Relaxed structures from a DFT study of a Si vacancy near the interface of Si4O5N2 on Si(001)

They can include metastable forms and reference structures, such as a clean host or a free molecule. Learned potentials proposed many of the starting structures, and made any amorphous part.

A periodic cell (H12N44O108Si307, charge +2), relaxed in HSE06:
471
Lattice="11.5491 11.5491 0 -11.5491 11.5491 0 -0.5436 -0.5228 28.8671" pbc="T T T"
O -0.622 7.297 0.129
O -0.623 18.806 0.177
O -8.248 11.318 0.345
O 3.296 11.318 0.349
O -11.159 11.351 0.335
O 0.389 11.357 0.337
Si -1.252 11.413 0.526
Si 10.299 11.417 0.531
Si -2.236 3.834 0.579
O 5.142 6.033 0.616
Si -6.607 11.242 0.633
Si 4.936 11.246 0.634
Si -2.238 15.365 0.55
O 5.158 17.578 0.619
Si 2.193 3.566 0.664
Si -6.969 7.537 0.678
Si 4.563 7.541 0.682
Si 2.214 15.112 0.678
Si -6.372 14.838 0.834
Si 5.198 14.838 0.836
Si -2.06 7.443 0.975
Si 2.263 7.59 1.044
Si -2.066 18.985 1.01
Si 2.278 19.137 1.042
Si -9.704 11.352 1.141
Si 1.841 11.355 1.146
Si -1.991 13.335 1.83
Si 9.562 13.337 1.837
O -6.008 8.072 1.879
O 5.542 8.076 1.869
Si 1.784 5.526 2.042
Si -1.999 9.568 1.968
Si 9.552 9.571 1.977
Si 1.8 17.077 2.048
Si -6.077 13.007 2.142
Si 5.477 13.007 2.145
Si -6.089 16.788 2.052
Si 5.47 16.787 2.058
Si -2.169 5.523 2.224
Si -9.715 13.38 2.247
Si -2.162 17.047 2.219
Si -6.026 9.665 2.308
Si 5.523 9.667 2.305
Si 1.841 13.381 2.255
Si 1.804 9.428 2.403
Si 1.81 20.973 2.401
Si -3.98 13.276 3.27
Si 7.573 13.27 3.274
Si -0.2 1.86 3.432
Si -4.156 5.609 3.423
Si -0.159 5.559 3.442
Si -3.939 9.654 3.397
Si 7.608 9.651 3.4
Si -0.202 13.416 3.427
Si -4.158 17.15 3.412
Si -0.152 17.108 3.44
Si 3.636 5.565 3.518
Si -0.226 9.461 3.534
Si 3.647 17.113 3.526
Si -0.22 21.006 3.535
Si -7.86 13.277 3.644
Si 3.695 13.275 3.65
Si -7.871 9.573 3.76
Si 3.676 9.573 3.758
Si -4.065 7.614 4.71
Si 7.482 7.607 4.707
Si -4.075 15.206 4.74
Si 7.483 15.202 4.74
Si -0.21 7.5 4.823
Si 11.342 11.45 4.806
Si -3.985 11.49 4.823
Si -0.211 11.46 4.803
Si 7.564 11.484 4.83
Si -0.216 19.047 4.827
Si -0.194 3.704 4.878
Si 3.677 3.693 4.925
Si 3.677 7.517 4.884
Si 3.683 15.239 4.93
Si -0.193 15.259 4.877
Si 3.681 19.067 4.887
Si -7.928 11.456 5.069
Si 3.623 11.453 5.071
Si -2.162 7.539 6.14
Si -2.171 19.086 6.149
Si -2.162 3.698 6.179
Si 1.725 3.692 6.248
Si 1.715 7.542 6.196
Si -5.925 7.563 6.188
Si 5.619 7.559 6.187
Si -5.909 11.437 6.229
Si 5.639 11.43 6.235
Si 9.448 11.443 6.213
Si -2.104 11.466 6.211
Si -5.931 15.237 6.221
Si 1.726 15.241 6.247
Si 5.628 15.229 6.221
Si -2.167 15.267 6.172
Si 1.714 19.087 6.194
Si -9.903 11.445 6.271
Si 1.644 11.445 6.267
Si -2.159 5.636 7.542
Si -2.131 9.488 7.508
Si 1.681 9.482 7.544
Si 9.396 9.476 7.532
Si 1.678 21.029 7.54
Si 1.696 1.795 7.629
Si 1.718 5.638 7.587
Si 5.614 5.64 7.563
Si -5.956 9.489 7.552
Si 5.583 9.482 7.559
Si -5.959 13.335 7.595
Si 1.692 13.343 7.624
Si 5.6 13.327 7.599
Si 9.412 13.34 7.596
Si -2.15 13.375 7.59
Si -2.173 17.191 7.561
Si 1.714 17.187 7.587
Si 5.62 17.184 7.554
Si -4.047 5.639 8.946
Si -0.226 5.647 8.924
Si 3.666 5.651 8.928
Si -7.928 9.504 8.865
Si -4.035 9.499 8.904
Si -0.225 9.503 8.904
Si 3.617 9.504 8.881
Si 7.48 9.48 8.939
Si -7.895 13.322 8.933
Si 3.654 13.32 8.923
Si -0.232 17.198 8.93
Si 3.669 17.194 8.916
Si -0.23 21.039 8.903
Si -0.218 1.793 8.967
Si 7.489 13.301 8.975
Si -4.078 13.361 8.972
Si -0.231 13.361 8.953
Si -4.065 17.201 8.974
Si -0.22 -0.156 10.303
Si -4.058 3.696 10.277
Si -0.206 3.718 10.297
Si 3.659 3.701 10.279
Si -7.928 7.61 10.251
Si -4.056 7.59 10.275
Si -0.216 7.601 10.268
Si 3.611 7.609 10.274
Si 7.449 7.584 10.336
Si -7.92 11.389 10.275
Si -4.068 11.413 10.293
Si -0.228 11.422 10.29
Si 3.622 11.398 10.281
Si 3.654 15.244 10.262
Si -4.111 15.286 10.337
Si -0.219 15.271 10.301
Si -0.223 19.149 10.28
Si 7.44 11.369 10.355
Si -2.139 3.667 11.615
Si 1.744 3.683 11.633
Si -2.128 7.619 11.62
Si -6.007 7.676 11.601
Si -6.01 11.389 11.643
Si 1.71 11.44 11.644
Si -2.163 15.226 11.623
Si 1.734 15.235 11.631
Si 5.571 15.25 11.625
Si 1.703 19.122 11.648
Si -2.144 19.171 11.638
Si 1.693 7.587 11.66
Si 5.486 7.659 11.693
Si -9.825 11.377 11.663
Si -2.15 11.44 11.652
Si 5.474 11.361 11.729
Si 9.401 11.391 11.663
Si -6.042 15.319 11.734
Si -6.048 5.715 12.838
Si -2.106 5.632 12.853
Si -2.131 17.188 12.857
Si -2.165 1.758 13.016
Si 1.713 1.758 13.018
Si 1.709 5.608 12.973
Si -2.202 9.538 13.015
Si 1.695 9.537 13.02
Si -5.988 13.309 12.987
Si -2.14 13.341 13.05
Si 5.527 13.324 13.01
Si 1.712 17.158 12.96
Si 5.334 5.777 13.064
Si -9.797 9.475 13.07
Si -5.979 9.537 13.108
Si 9.379 9.511 13.077
Si 1.712 13.339 13.052
Si 5.433 9.484 13.233
Si -4.07 5.804 14.031
Si -4.117 17.348 14.058
Si -0.234 5.476 14.254
Si -0.266 9.488 14.299
Si -0.261 17.004 14.252
Si 3.66 17.248 14.295
Si -0.232 1.678 14.364
Si -7.885 13.336 14.356
Si -4.096 13.277 14.385
Si -0.219 13.287 14.428
Si 7.446 13.29 14.369
Si 3.647 13.407 14.42
Si -0.204 20.969 14.389
Si -7.886 9.466 14.516
Si -4.039 9.639 14.502
Si 7.467 9.702 14.511
Si 3.395 5.843 14.626
Si 3.432 9.484 14.655
Si -4.269 3.88 15.255
Si -4.218 15.42 15.306
Si -0.029 7.466 15.434
Si 7.609 7.621 15.54
Si -0.115 18.922 15.531
Si -3.953 7.567 15.579
Si 3.581 3.748 15.693
Si 3.59 15.392 15.737
Si -0.383 3.563 15.751
Si -11.782 11.32 15.794
Si -0.216 11.332 15.773
Si -7.817 11.472 15.8
Si 3.697 11.52 15.817
Si -0.277 15.183 15.835
Si -7.797 7.485 15.862
Si 2.273 7.75 16.082
Si -3.937 11.533 16.055
Si 7.592 11.577 16.07
Si -2.545 3.878 16.718
Si -1.947 7.11 16.754
Si -2.479 15.413 16.775
Si -5.985 15.863 16.82
Si 5.603 16.02 16.792
Si -2.03 18.631 16.807
Si -5.724 6.82 16.931
H 1.61 13.328 16.946
Si 1.707 18.432 16.93
H 1.643 1.693 16.964
Si 1.661 3.346 16.96
Si 6.204 6.565 17.01
Si -9.821 11.614 17.009
Si 1.711 11.834 16.968
Si 1.695 15.934 17.067
N -2.243 5.449 17.339
Si -5.971 11.497 17.307
Si 5.555 11.536 17.316
N -2.282 16.987 17.448
Si -1.863 11.494 17.471
Si 9.658 11.516 17.488
O 2.036 7.983 17.728
O -3.265 2.779 17.76
O -3.264 14.317 17.79
O -6.21 10.088 18.166
O 5.394 10.135 18.21
O 1.391 19.399 18.229
O 6.031 15.521 18.331
N -1.681 7.604 18.403
O -2.036 10.188 18.415
N -5.89 12.857 18.446
N 5.635 12.922 18.417
O -5.564 15.433 18.365
N -1.776 19.181 18.435
O -1.3 1.11 18.54
O 1.971 3.583 18.526
O 6.523 6.82 18.541
O -5.246 6.997 18.491
O 9.476 10.226 18.453
O -1.32 12.643 18.536
O 1.984 15.271 18.544
Si -4.646 14.109 18.632
Si 6.884 14.167 18.599
Si -1.854 5.97 18.901
Si -1.825 17.556 18.984
Si 1.955 8.359 19.346
Si 1.869 11.508 19.268
O -0.473 5.293 19.397
Si -2.097 8.908 19.404
Si -9.688 11.475 19.398
Si -2.139 20.495 19.44
Si -7.101 9.912 19.535
O -0.391 16.999 19.473
O -8.114 8.646 19.569
O 3.536 8.655 19.616
Si 4.478 9.969 19.571
N -7.976 11.42 19.6
N 3.574 11.453 19.585
Si 1.832 19.901 19.695
N 1.219 9.927 19.809
Si -6.99 12.832 19.817
Si 4.541 12.885 19.79
Si -4.389 7.071 19.87
N 1.064 13.028 19.909
Si -0.68 1.291 20.05
N 1.056 1.45 19.953
N -3.691 8.659 19.991
Si -0.654 12.825 20.03
Si 1.931 14.582 20.019
Si -4.307 18.607 20.001
Si 1.941 2.991 20.06
N -3.059 5.918 20.082
N 7.831 8.68 20.055
N -10.339 9.974 20.057
O -4.148 13.857 20.131
O 7.412 13.868 20.086
O 1.347 7.059 20.204
N -2.999 17.467 20.19
N -8.052 14.031 20.592
N 3.488 14.076 20.566
Si 0.458 5.698 20.662
O -1.092 8.975 20.718
O 1.383 18.637 20.681
O -6.087 9.694 20.763
O 5.461 9.766 20.832
O -3.957 11.243 20.801
Si 0.47 17.24 20.837
O -1.138 20.559 20.76
O -1.377 2.463 20.914
O 1.368 4.313 20.895
H -5.39 6.86 20.916
H 6.148 6.859 20.95
O 7.603 11.27 20.858
O -0.839 11.461 20.856
O 10.626 11.507 20.909
O -1.391 13.965 20.921
Si -4.486 9.734 21.046
O 1.334 15.828 20.971
Si 7.054 9.772 21.117
Si 0.029 10.115 21.07
Si 7.057 12.76 21.237
Si -0.071 21.722 21.201
Si -4.482 12.713 21.256
N 5.378 12.721 21.326
N -6.165 12.671 21.356
Si -2.486 5.677 21.687
Si -2.483 17.178 21.798
N -0.73 5.933 21.941
H -8.619 12.024 22.099
H 2.92 12.07 22.073
Si -7.647 13.12 22.101
Si 3.892 13.164 22.073
N -0.757 17.417 22.06
O -2.836 4.185 22.189
O -2.88 15.678 22.23
Si -2.273 2.683 22.276
Si -2.273 14.188 22.287
O -3.425 6.715 22.503
O 0.733 10.307 22.536
O -3.545 13.187 22.476
O 7.981 13.265 22.457
O -4.217 9.264 22.578
O 7.346 9.266 22.635
O -3.44 18.243 22.563
O -10.976 10.356 22.679
Si -4.305 7.812 23.296
Si 7.247 7.811 23.349
O -5.893 7.431 23.357
O 5.663 7.429 23.377
O -1.372 2.426 23.577
O 3.978 13.59 23.64
O -1.365 13.992 23.59
H 1.327 4.803 23.678
Si -0.555 6.194 23.659
O -7.58 13.569 23.658
H 1.236 16.231 23.773
Si -0.561 17.708 23.753
O -0.741 7.771 24.02
Si 1.069 10.852 24.068
O -0.726 19.287 24.106
Si -10.525 10.875 24.185
H -4.456 4.373 24.319
N 0.871 5.476 24.278
O 3.256 8.073 24.329
O 2.544 11.489 24.344
N 0.877 16.993 24.331
O -1.882 5.566 24.379
O -8.303 8.067 24.351
O -9.026 11.482 24.38
H -4.447 15.894 24.37
O -1.903 17.087 24.445
O 0.05 12.035 24.475
O 0.056 0.534 24.625
Si -6.815 7.5 24.689
Si 4.73 7.501 24.701
N -3.701 7.747 24.893
Si -7.951 12.574 24.939
Si 3.609 12.585 24.912
Si -1.004 13.167 24.928
N -3.707 19.287 24.946
Si -1.059 1.647 24.956
N -4.406 4.945 25.149
N 0.909 9.469 25.06
N 0.901 21.018 25.145
N -4.422 16.488 25.184
Si -3.135 6.088 25.277
Si -0.617 8.754 25.313
Si -3.154 17.625 25.334
O -6.906 6.012 25.362
O 4.63 6.015 25.372
O -6.624 11.799 25.436
O 4.932 11.807 25.423
Si -0.62 20.29 25.385
Si 2.215 8.484 25.523
O -1.743 9.896 25.457
O 9.805 9.89 25.489
Si -9.33 8.476 25.558
O -2.274 12.444 25.622
O 9.217 12.442 25.608
N -6.151 8.607 25.827
N 5.384 8.604 25.846
Si 1.358 5.538 25.94
O -0.551 2.759 25.995
Si -4.47 8.827 26.022
N -4.259 10.552 26.032
O -0.429 14.25 25.973
Si 1.362 17.076 25.986
Si 7.063 8.82 26.064
N 7.279 10.539 26.053
O -8.497 13.493 26.146
O 3.064 13.5 26.128
Si -5.778 5.13 26.159
O 1.835 7.059 26.199
Si -5.799 16.684 26.18
O 1.82 18.604 26.228
Si -2.625 11.001 26.265
Si 8.907 11.001 26.276
O 2.482 4.453 26.36
O 2.496 16.007 26.406
O 2.959 9.363 26.643
O -0.616 7.893 26.674
O -8.567 9.347 26.669
Si -5.606 11.456 26.671
Si 5.931 11.455 26.67
O -0.635 19.432 26.747
N -6.446 15.219 26.807
N 5.123 15.217 26.8
N -2.646 6.158 26.899
N 0.017 5.241 26.982
Si -8.143 14.839 27.017
Si 3.428 14.831 27.02
N 0.006 16.763 27.01
N -2.662 17.695 26.953
Si -7.071 9.082 27.187
Si 4.445 9.092 27.186
O -5.068 12.841 27.317
O 6.478 12.833 27.322
Si -0.38 15.113 27.339
Si -0.393 3.61 27.352
O -5.218 6.013 27.41
Si -1.063 6.508 27.395
O -5.238 17.573 27.428
Si -1.073 18.029 27.442
O -4.063 8.368 27.529
O 7.465 8.366 27.573
Si -3.886 6.784 27.915
N -6.441 10.526 27.896
N 5.086 10.531 27.892
O -2.322 11 27.86
O 9.223 11.019 27.868
Si -5.48 14.293 27.945
Si 6.087 14.292 27.942
Si -3.905 18.331 27.957
O 0.718 2.835 28.216
O -7.144 7.883 28.249
O -1.696 15.058 28.241
O -1.653 3.61 28.332
O 4.357 7.897 28.252
O 0.712 14.376 28.256
O -4.105 3.416 28.497
H 1.215 7.303 28.548
O -4.14 14.982 28.522
H 1.211 18.846 28.554
N 3.199 14.539 28.735
N -8.368 14.553 28.733

A periodic cell (H12N44O108Si307, charge +1, net moment 1 μB), relaxed in HSE06:
471
Lattice="11.5491 11.5491 0 -11.5491 11.5491 0 -0.5436 -0.5228 28.8671" pbc="T T T"
O -0.622 7.296 0.126
O -0.622 18.807 0.176
O -11.159 11.35 0.335
O -8.248 11.317 0.345
O 3.295 11.317 0.348
O 0.389 11.355 0.336
Si -1.252 11.413 0.526
Si 10.299 11.416 0.531
Si -2.236 15.365 0.55
Si -2.235 3.832 0.577
O 5.139 6.032 0.616
Si -6.607 11.242 0.632
Si 4.936 11.245 0.634
O 5.157 17.577 0.618
Si 2.193 3.566 0.662
Si -6.969 7.537 0.677
Si 4.562 7.54 0.682
Si 2.213 15.112 0.675
Si -6.372 14.838 0.833
Si 5.197 14.838 0.835
Si -2.059 7.443 0.974
Si 2.263 7.589 1.045
Si -2.065 18.985 1.01
Si 2.278 19.136 1.043
Si -9.704 11.351 1.142
Si 1.841 11.354 1.146
Si -1.991 13.334 1.83
Si 9.563 13.336 1.837
O -6.006 8.072 1.875
O 5.543 8.075 1.866
Si 1.784 5.524 2.043
Si -1.999 9.567 1.968
Si 9.552 9.57 1.978
Si 1.8 17.075 2.048
Si -6.077 13.007 2.141
Si 5.477 13.006 2.144
Si -6.09 16.787 2.052
Si 5.469 16.786 2.058
Si -2.168 5.522 2.222
Si -9.714 13.38 2.246
Si -2.161 17.046 2.219
Si -6.025 9.664 2.308
Si 5.524 9.666 2.306
Si 1.841 13.381 2.254
Si 1.804 9.427 2.404
Si 1.811 20.973 2.402
Si -3.979 13.275 3.27
Si 7.573 13.269 3.274
Si -0.2 1.858 3.433
Si -4.155 5.607 3.423
Si -0.159 5.558 3.443
Si 7.608 9.649 3.401
Si -3.938 9.652 3.397
Si -0.201 13.414 3.428
Si -4.157 17.148 3.412
Si -0.152 17.106 3.441
Si 3.636 5.563 3.52
Si -0.226 9.459 3.535
Si 3.647 17.111 3.526
Si -0.219 21.004 3.537
Si -7.86 13.276 3.645
Si 3.695 13.273 3.649
Si -7.87 9.571 3.76
Si 3.677 9.57 3.758
Si -4.065 7.612 4.711
Si 7.483 7.605 4.708
Si -4.074 15.204 4.742
Si 7.483 15.2 4.741
Si -0.21 7.498 4.824
Si 11.343 11.448 4.807
Si -3.984 11.488 4.824
Si -0.21 11.458 4.804
Si 7.564 11.482 4.83
Si -0.216 19.045 4.829
Si -0.193 3.702 4.879
Si 3.677 3.69 4.927
Si 3.678 7.515 4.886
Si 3.683 15.237 4.931
Si -0.192 15.257 4.878
Si 3.681 19.065 4.888
Si -7.927 11.455 5.069
Si 3.623 11.451 5.071
Si -2.162 7.536 6.141
Si -2.162 3.695 6.181
Si 1.715 7.539 6.198
Si -5.925 7.56 6.19
Si 5.62 7.556 6.189
Si -5.909 11.435 6.231
Si 5.639 11.428 6.237
Si 9.448 11.439 6.214
Si -2.103 11.463 6.212
Si -5.93 15.235 6.223
Si 1.727 15.238 6.249
Si 5.629 15.227 6.223
Si -2.166 15.264 6.174
Si -2.171 19.083 6.151
Si 1.714 19.085 6.196
Si 1.724 3.689 6.25
Si -9.902 11.443 6.272
Si 1.645 11.443 6.269
Si -2.159 5.634 7.544
Si -2.131 9.486 7.51
Si 1.681 9.48 7.546
Si 9.396 9.473 7.534
Si 1.678 21.027 7.542
Si 1.695 1.791 7.631
Si 1.719 5.635 7.589
Si 5.615 5.637 7.566
Si -5.955 9.487 7.553
Si 5.584 9.479 7.561
Si -5.957 13.332 7.598
Si 1.693 13.34 7.627
Si 5.601 13.324 7.603
Si 9.411 13.336 7.596
Si -2.149 13.372 7.593
Si -2.173 17.188 7.564
Si 1.715 17.184 7.589
Si 5.62 17.181 7.556
Si -4.046 5.636 8.948
Si -0.226 5.644 8.926
Si 3.666 5.648 8.932
Si -7.928 9.502 8.867
Si -4.035 9.498 8.907
Si -0.224 9.499 8.906
Si 3.617 9.5 8.883
Si 7.481 9.476 8.942
Si -7.895 13.319 8.935
Si 3.655 13.315 8.927
Si -0.231 17.195 8.933
Si 3.67 17.191 8.919
Si -0.229 21.036 8.905
Si -0.221 1.787 8.969
Si 7.49 13.297 8.978
Si -4.076 13.358 8.976
Si -0.23 13.359 8.957
Si -4.064 17.199 8.978
Si -4.057 3.693 10.28
Si -0.207 3.711 10.296
Si 3.66 3.697 10.281
Si -7.927 7.607 10.253
Si -4.055 7.588 10.278
Si -0.214 7.598 10.272
Si 3.613 7.606 10.278
Si 7.449 7.581 10.341
Si -7.919 11.387 10.279
Si -4.066 11.41 10.298
Si -0.226 11.418 10.294
Si 3.626 11.393 10.286
Si 11.326 11.388 10.309
Si 3.653 15.24 10.265
Si -4.111 15.283 10.341
Si -0.221 15.268 10.305
Si -0.224 19.147 10.282
Si 7.441 11.364 10.36
Si -2.138 3.664 11.619
Si 1.74 3.675 11.63
Si -2.127 7.617 11.623
Si -6.006 7.674 11.604
Si -6.009 11.391 11.648
Si 1.713 11.432 11.648
Si -2.164 15.229 11.63
Si 1.733 15.232 11.634
Si 5.571 15.245 11.628
Si 1.704 19.119 11.65
Si -2.141 19.168 11.642
Si 1.695 7.58 11.664
Si 5.487 7.654 11.697
Si -9.825 11.374 11.667
Si -2.147 11.438 11.657
Si 5.478 11.35 11.736
Si 9.398 11.378 11.673
Si -6.042 15.319 11.737
Si -6.05 5.711 12.839
Si -2.105 5.63 12.856
Si -2.148 17.19 12.867
Si -2.165 1.752 13.017
Si 1.717 1.756 13.022
Si 1.708 5.596 12.972
Si -2.195 9.535 13.022
Si 1.704 9.531 13.027
Si -5.985 13.31 12.994
Si 5.53 13.317 13.012
Si 1.705 17.156 12.963
Si 5.34 5.772 13.068
Si -9.799 9.472 13.073
Si -5.978 9.536 13.11
Si 9.369 9.499 13.091
Si -2.143 13.341 13.052
Si 1.715 13.333 13.053
Si 5.453 9.476 13.243
Si -4.071 5.8 14.031
Si -4.121 17.366 14.081
Si -0.232 5.477 14.255
Si -0.257 9.477 14.307
Si -0.268 17.008 14.252
Si 3.656 17.244 14.294
Si -0.232 1.675 14.363
Si -7.884 13.349 14.363
Si -4.094 13.301 14.393
Si -0.218 13.288 14.425
Si 7.447 13.279 14.374
Si 3.65 13.4 14.423
Si -0.206 20.96 14.39
Si -7.886 9.465 14.516
Si -4.037 9.641 14.505
Si 7.474 9.629 14.547
Si 3.392 5.822 14.615
Si 3.447 9.465 14.655
Si -4.268 3.873 15.254
Si -4.248 15.44 15.312
Si 0.009 7.459 15.448
Si -0.147 18.92 15.543
Si -3.945 7.565 15.577
Si 7.495 7.568 15.639
Si -0.377 3.562 15.748
Si 3.623 3.748 15.721
Si 3.586 15.389 15.737
Si -11.783 11.315 15.791
Si -0.214 11.332 15.77
Si -7.817 11.474 15.795
Si 3.702 11.506 15.815
Si -0.291 15.184 15.83
Si -7.803 7.482 15.86
Si -3.938 11.544 16.049
Si 2.336 7.717 16.087
Si 7.592 11.552 16.06
Si -2.539 3.878 16.713
Si -1.93 7.111 16.744
Si -2.497 15.423 16.765
Si -5.962 15.989 16.835
Si 5.603 16.019 16.788
Si -2.082 18.631 16.806
Si 1.676 3.355 16.946
Si -5.724 6.821 16.924
H 1.621 13.326 16.941
Si 1.692 18.433 16.921
H 1.646 1.694 16.959
Si -9.822 11.62 17.003
Si 1.715 11.832 16.962
Si 5.8 6.799 17.078
Si 1.685 15.935 17.06
N -2.24 5.451 17.334
Si -5.972 11.513 17.303
Si 5.562 11.532 17.315
N -2.254 16.98 17.447
Si -1.866 11.499 17.464
Si 9.653 11.512 17.485
O 2.045 7.979 17.728
O -3.262 2.786 17.761
O -3.268 14.312 17.778
O -6.206 10.103 18.167
O 5.401 10.143 18.225
O 1.395 19.397 18.228
O 6.033 15.524 18.329
N -1.683 7.607 18.399
O -2.037 10.193 18.411
N -5.899 12.877 18.437
N 5.636 12.925 18.413
O -5.553 15.469 18.363
N -1.772 19.184 18.432
O -1.303 1.11 18.537
O 1.954 3.587 18.521
O -5.25 7 18.487
O 9.479 10.229 18.46
O -1.318 12.645 18.532
O 1.981 15.275 18.541
O 6.475 6.846 18.558
Si -4.656 14.138 18.616
Si 6.887 14.169 18.595
Si -1.857 5.975 18.894
Si -1.821 17.56 18.977
Si 1.962 8.358 19.34
Si 1.871 11.51 19.263
O -0.479 5.296 19.397
Si -2.098 8.912 19.397
Si -9.69 11.479 19.39
Si -2.143 20.489 19.437
Si -7.101 9.923 19.532
O -0.386 17.004 19.477
O -8.112 8.655 19.566
O 3.535 8.661 19.633
Si 4.481 9.971 19.579
N -7.979 11.428 19.598
N 3.574 11.456 19.588
Si 1.833 19.904 19.691
N 1.219 9.929 19.803
Si -6.994 12.845 19.806
Si 4.542 12.887 19.784
Si -4.391 7.077 19.863
N 1.066 13.032 19.906
Si -0.682 1.291 20.044
N 1.052 1.452 19.95
N -3.691 8.665 19.987
Si -0.652 12.828 20.023
Si 1.93 14.587 20.014
Si -4.329 18.607 19.974
Si 1.934 2.995 20.052
N -3.062 5.924 20.078
N 7.831 8.682 20.056
N -10.338 9.978 20.053
O -4.154 13.867 20.117
O 7.413 13.868 20.084
O 1.345 7.062 20.204
N -2.998 17.479 20.185
N -8.059 14.038 20.588
N 3.489 14.081 20.562
Si 0.457 5.703 20.656
O -1.094 8.979 20.714
O 1.389 18.642 20.684
O -6.089 9.7 20.762
O 5.461 9.773 20.844
O -3.96 11.251 20.794
Si 0.473 17.245 20.836
O -1.137 20.559 20.759
O -1.38 2.464 20.911
O 1.363 4.316 20.894
H -5.389 6.868 20.913
O 7.604 11.271 20.866
O -0.836 11.465 20.854
O 10.627 11.511 20.911
O -1.389 13.967 20.916
H 6.183 6.861 20.988
Si -4.487 9.741 21.039
O 1.34 15.833 20.972
Si 7.058 9.768 21.115
Si 0.03 10.118 21.062
Si -4.485 12.725 21.239
Si 7.056 12.76 21.235
Si -0.073 21.722 21.194
N -6.168 12.68 21.347
N 5.377 12.726 21.323
Si -2.486 5.681 21.68
Si -2.483 17.185 21.783
N -0.732 5.937 21.938
H -8.621 12.028 22.095
H 2.916 12.077 22.071
Si -7.649 13.124 22.092
Si 3.891 13.168 22.066
N -0.755 17.418 22.061
O -2.834 4.189 22.186
O -2.873 15.685 22.228
Si -2.274 2.685 22.271
Si -2.274 14.192 22.278
O -3.425 6.715 22.504
O 0.731 10.308 22.532
O -3.549 13.195 22.464
O 7.977 13.272 22.457
O -4.217 9.267 22.572
O 7.35 9.265 22.637
O -3.42 18.234 22.59
O -10.976 10.355 22.676
Si -4.305 7.816 23.29
Si 7.255 7.809 23.345
O -5.893 7.434 23.355
O 5.669 7.426 23.381
O -1.375 2.428 23.575
O 3.979 13.592 23.637
O -1.369 13.988 23.584
H 1.344 4.826 23.666
Si -0.556 6.195 23.654
O -7.581 13.569 23.653
H 1.258 16.253 23.761
Si -0.561 17.707 23.751
O -0.743 7.772 24.02
Si 1.068 10.853 24.062
O -0.728 19.287 24.105
Si -10.527 10.874 24.178
H -4.456 4.376 24.316
N 0.87 5.476 24.276
O 3.259 8.072 24.328
O 2.544 11.489 24.342
N 0.881 16.997 24.33
O -1.88 5.567 24.381
O -8.303 8.067 24.351
O -9.027 11.481 24.378
H -4.45 15.906 24.364
O 0.051 12.035 24.476
O -1.889 17.082 24.466
O 0.055 0.533 24.621
Si -6.815 7.501 24.687
Si 4.734 7.501 24.7
N -3.702 7.75 24.889
Si -7.952 12.575 24.932
Si 3.61 12.587 24.907
Si -1.006 13.167 24.923
N -3.705 19.288 24.949
Si -1.059 1.646 24.951
N -4.405 4.947 25.146
N 0.91 9.469 25.057
N 0.9 21.019 25.143
N -4.419 16.489 25.186
Si -3.135 6.091 25.273
Si -0.616 8.755 25.311
Si -3.15 17.627 25.333
O -6.905 6.013 25.36
O 4.631 6.016 25.375
O -6.625 11.8 25.434
O 4.931 11.808 25.422
Si -0.621 20.289 25.382
Si 2.216 8.484 25.52
O -1.742 9.896 25.457
O 9.806 9.891 25.49
Si -9.332 8.477 25.557
O -2.274 12.444 25.621
O 9.218 12.443 25.608
N -6.152 8.608 25.826
N 5.385 8.605 25.846
Si 1.357 5.539 25.936
O -0.549 2.757 25.992
Si -4.47 8.828 26.019
N -4.259 10.553 26.031
O -0.432 14.251 25.97
Si 1.362 17.077 25.984
Si 7.064 8.82 26.064
N 7.279 10.539 26.054
O -8.495 13.494 26.142
O 3.065 13.502 26.125
Si -5.778 5.131 26.157
O 1.835 7.06 26.197
Si -5.796 16.685 26.181
O 1.822 18.605 26.231
Si -2.625 11.001 26.265
Si 8.907 11.001 26.276
O 2.482 4.454 26.359
O 2.497 16.009 26.405
O 2.958 9.363 26.642
O -0.615 7.894 26.672
O -8.567 9.348 26.668
Si -5.607 11.456 26.668
Si 5.93 11.455 26.668
O -0.634 19.432 26.746
N -6.446 15.22 26.806
N 5.124 15.218 26.799
N -2.647 6.161 26.896
N 0.015 5.241 26.978
Si -8.142 14.839 27.014
Si 3.429 14.831 27.017
N 0.007 16.764 27.01
N -2.663 17.697 26.956
Si -7.072 9.083 27.186
Si 4.444 9.092 27.186
Si -0.394 3.61 27.348
O -5.069 12.841 27.315
O 6.476 12.833 27.321
Si -0.381 15.113 27.335
O -5.218 6.014 27.408
Si -1.064 6.509 27.392
O -5.238 17.572 27.432
Si -1.073 18.03 27.441
O -4.064 8.369 27.526
O 7.462 8.368 27.576
Si -3.886 6.786 27.913
N -6.441 10.526 27.895
N 5.084 10.532 27.891
O -2.322 10.999 27.86
O 9.224 11.02 27.868
Si -5.48 14.293 27.944
Si 6.087 14.293 27.941
Si -3.906 18.333 27.959
O 0.717 2.837 28.215
O -7.146 7.883 28.247
O -1.695 15.058 28.24
O -1.655 3.609 28.326
O 4.355 7.897 28.251
O 0.712 14.376 28.251
O -4.105 3.415 28.497
H 1.216 7.3 28.548
O -4.139 14.98 28.521
H 1.212 18.846 28.554
N 3.199 14.538 28.732
N -8.368 14.552 28.73
